## manganese titanium iodide MnTiI6 (R3, No. 146)
LDA results
remark: doubtful: it includes the strain energy of another functional's geometry
formation energy: -0.91 eV/atom